DFT results

Calculations on CsNa2Sb (Pmmn, No. 59) with HSE06+D3 yield a magnetic moment of 0.00 μB per atom.
Calculations on Sr3AgAsO6 (R-3c, No. 167) with HSE yield a volume of 13.9 Å³ per atom.
Calculations on RbKTi4W10Bi2 (P4mm) with r²SCAN+rVV10 yield a formation energy of -0.10 eV per atom.
Calculations on ThAgAsO (P4/nmm, No. 129) with r²SCANh yield a calculated least direct gap of 0.89 eV, a density of 9.77 g/cm³ and an energy above competing phases of -26 meV/atom.